hybrid DFT (HSE06) gives the (001) surface of K2SbBr5 in C2 (15.7 Å film) (remark: doubtful: it includes the strain energy of another functional's geometry) a γ_surf of 0.06 J/m^2.

r2SCAN+rVV10 predicts that a (010)-oriented CrPd2Au6 surface in C2/m (film thickness 7.9 Å) (remark: not the ground state; doubtful: it includes the strain energy of another functional's geometry) has a γ_surf of 1.63 J/m^2.

r2SCAN+SOC predicts that a (100)-oriented Ti2RhSi2 surface in P4/mbm (film thickness 9.1 Å) has a γ_surf of 2.35 J/m^2.

r2SCAN+SOC predicts that a (11-20)-oriented NiAs-type IrSb surface (film thickness 6.0 Å) (remark: doubtful: it includes the strain energy of another functional's geometry) has a γ_surf of 1.26 J/m^2.

DFT (r2SCAN) gives a (100)-oriented TiAl5 surface in C2/m (film thickness 11.7 Å) a γ_surf of 1.08 J/m^2.

hybrid DFT (HSE06) gives a (010)-oriented Ca2CuGe2 surface in C2/m (film thickness 6.5 Å) (remark: doubtful: it includes the strain energy of another functional's geometry) a γ_surf of 1.13 J/m^2.

hybrid DFT (HSE06) predicts that a (001)-oriented V3Cu2 surface in I4/mmm (film thickness 20.6 Å) (remark: doubtful: it includes the strain energy of another functional's geometry) has a γ_surf of 2.03 J/m^2.

vdW-DF-C09 predicts that a (110)-oriented RhPt5Pd4 surface in P4/mmm (film thickness 3.9 Å) (remark: doubtful: it includes the strain energy of another functional's geometry) has a γ_surf of 2.55 J/m^2.

DFT (r2SCAN) predicts that a (001)-oriented WSTe surface in F-43m (film thickness 10.2 Å) has a γ_surf of 0.41 J/m^2.

DFT (PBEsol) predicts that the (110) surface of NbCo4Al5 in P4/mmm (4.0 Å film) has a γ_surf of 2.36 J/m^2.

hybrid DFT (HSE06) predicts that a (110)-oriented Zr3TaSi2 surface in Fmm2 (film thickness 11.3 Å) (remark: doubtful: it includes the strain energy of another functional's geometry) has a γ_surf of 2.43 J/m^2.

DFT (r2SCAN) gives the (100) surface of RbCuCl3 in I4/mcm (10.5 Å film) a γ_surf of 0.17 J/m^2.

hybrid DFT (HSE06) predicts that a (100)-oriented LaNiAs2 surface in P4/nmm (film thickness 5.9 Å) (remark: doubtful: it includes the strain energy of another functional's geometry) has a γ_surf of 1.03 J/m^2.

DFT (PBEsol) predicts that the (110) surface of VMo8 in I4/mmm (13.2 Å film) has a γ_surf of 3.07 J/m^2.

DFT (r2SCAN) gives a (311)-oriented AuIn2 surface in Fm-3m (film thickness 5.9 Å) a γ_surf of 0.81 J/m^2.

hybrid DFT (HSE06) gives a (100)-oriented ZrNi2In5 surface in I4/mmm (film thickness 8.6 Å) (remark: doubtful: it includes the strain energy of another functional's geometry) a γ_surf of 1.15 J/m^2.

DFT (PBEsol) gives a (001)-oriented ordered Ta0.2Nb0.8 surface in I4/m (film thickness 8.2 Å) a γ_surf of 2.64 J/m^2.

DFT (r2SCAN) predicts that the (110) surface of CdZnS2 in Pmc21 (10.2 Å film) has a γ_surf of 0.43 J/m^2.

PET-MAD-S 1.6 (machine-learned potential) gives a (11-20)-oriented Zr4AlC2Sb surface in P-6m2 (film thickness 5.0 Å) a γ_surf of 2.05 J/m^2.

hybrid DFT (HSE06) gives the (010) surface of Sc2Ge2Se5 in Cm (10.9 Å film) a γ_surf of 0.17 J/m^2.

SevenNet-l3i5 (machine-learned potential) gives a (001)-oriented Hf4NbN5 surface in I4/m (film thickness 4.5 Å) a γ_surf of 1.36 J/m^2.

GAM predicts that a (0001)-oriented CrPd3Cu3 surface in P63/m (film thickness 11.0 Å) (remark: not the ground state; doubtful: it includes the strain energy of another functional's geometry) has a γ_surf of 1.08 J/m^2.

vdW-DF2 predicts that a (010)-oriented Ba4Sr2Ca3 surface in C2/m (film thickness 9.3 Å) (remark: doubtful: it includes the strain energy of another functional's geometry) has a γ_surf of 0.54 J/m^2.

DFT (r2SCAN) predicts that the (110) surface of MgZrPd2 in Fm-3m (6.9 Å film) has a γ_surf of 1.40 J/m^2.